According to r²SCAN+D4, LiZn₃ [P6₃/mmc] has a computed band gap of 0.00 eV.
According to GGA-PBEsol, a neutral interstitial O atom in rock salt tantalum monocarbide [Fm-3m] (supercell of 32 atoms) has a density of states within about 0.4 eV of the Fermi level of 0.294 states/eV per atom.